Calculated properties

Within ωB97X-D3(BJ), the gas-phase protolysis NiCp2 + CH3CH2OH → Ni(CH3CH2O)Cp + CpH is found to have a Ni-O bond length in the first product (bond formed by the reaction) of 1.74 Å, a Mayer bond order (MBO) of the newly formed Ni–O bond in the first product of 0.98, a Hirshfeld stockholder charge on the first product's nickel atom of 0.30 e, a new H–C bond length in the second product of 1.11 Å and a BO_Mayer(H–C) of the new bond in product 2 of 0.92.
the gas-phase protolysis NiCp2 + CH3C(O)OH → Ni(CH3C(O)O)Cp + CpH was studied in ωB97X-D3(BJ), where its Ni-O bond length in the first product (bond formed by the reaction) equals 2.04 Å, its Mayer bond order (MBO) of the newly formed Ni–O bond in the first product equals 0.99, its Hirshfeld stockholder charge on the first product's nickel atom equals 0.32 e, its new H–C bond length in the second product equals 1.11 Å and its BO_Mayer(H–C) of the new bond in product 2 equals 0.92.